DFT results

(110) L12 TiZn3 surface in Pm-3m, cubic / r²SCAN / work function 4.10 eV
MgCdSn2P4 in I-4, (312) surface / r²SCAN+rVV10 (remark: may be polar) / surface energy per unit area 1.00 J/m2
monoclinic Sr2ScF7 in P21/c, monoclinic / r²SCAN / mean atomic volume 13.6 Å^3/atom
MnIn2F6 in Imma / r²SCAN+rVV10 / mean atomic volume 18.3 Å^3/atom
orthorhombic Hg3Te2S in Imm2, orthorhombic / r²SCAN+rVV10 / magnetic moment per atom 0.00 μB per atom
monoclinic Ba2LaAg5S6 in C2/m, monoclinic / a photodiode's simulation (drift-diffusion, with HSE06's gap and AMSET on r²SCAN's bands) / photodiode f_3dB 1.23 GHz / η × f_3dB 1.23 GHz / photocurrent density at saturation 109.3 A/cm² / quantum efficiency η at λ = 355 nm 100 %
(010) monoclinic Li2Ta3N5 surface in C2/m, monoclinic / r²SCAN / work function 2.71 eV
monoclinic AgCd2GaSe2S2 in Cm, monoclinic, temperature: 600, carriers: electrons, doping: 19 / r²SCAN's bands with HSE06's correction to the gap (with spin-orbit coupling) / calculated band gap with SOC 0.97 eV
orthorhombic BiIn3S6 in Pnma, orthorhombic / HSE / calculated bandgap 1.54 eV
trigonal Nd2GeI2 in P-3m1, trigonal / r²SCAN+rVV10 / κL along a at 300 K (BTE, r2SCAN) 6.73 W/mK / b-axis lattice thermal conductivity at 300 K from the Boltzmann transport equation with r2SCAN 6.73 W/mK / lattice thermal conductivity κL in the c direction at 300 K from the phonon BTE with the r2SCAN functional 0.88 W/mK / phonon MFP at 50% of cumulative κL at 300 K from the Boltzmann transport equation with r2SCAN 39.2 nm / isotope-pure κph at T = 300 K, averaged over directions (BTE, r2SCAN) 4.85 W/mK / relative weight of four-phonon processes in the scattering of heat-conducting phonons at 300 K (r2SCAN Boltzmann transport) 9.9 %
monoclinic ZnCrP2O7 in P21/c, monoclinic / r²SCAN+U / density 3.82 g/cm³ / signed distance to the hull of all other phases (positive above) 40 meV atom⁻¹
monoclinic BaCaAg in P21/c, monoclinic / GGA-PBEsol / modulus of rigidity (G) 10 GPa / Young modulus 25 GPa
tetragonal Li3Cd in I4/mmm, tetragonal / GGA-PBEsol / e-ph-limited resistivity at 300 K, minimised over current direction 11.20 μΩ cm / ρ_max/ρ_min over crystal directions 1.05 / electron-phonon resistivity at 77 K in the Ziman approximation 1.79 μΩ cm / phonon-limited (1/ρ)(dρ/dT) at T = 300 K 0.372 % per K / Drude transport lifetime τtr at T = 300 K 9.5 fs / Drude plasma frequency ωp from PBEsol 6.71 eV
MgZnTeSe in R3m / perturbation theory (r²SCAN) / AMSET input high-frequency relative permittivity 5.8
trigonal CaIr2P2 in P3221, trigonal, temperature: 600, bands: hse06 / Boltzmann transport with scattering in proportion to the density of states (r²SCAN's bands fitted to HSE06's, with spin-orbit coupling) / undoped Seebeck coefficient at 600 K (scattering rate proportional to the DOS) -134 μV/K
monoclinic Sc2CoSi2 in C2/m, monoclinic / r²SCAN / density 4.24 g/cm³ / signed distance to the hull of all other phases (positive above) 2 meV atom⁻¹ / atomisation energy per atom 5.24 eV atom⁻¹ / Fermi-level density of states 0.45 per eV per atom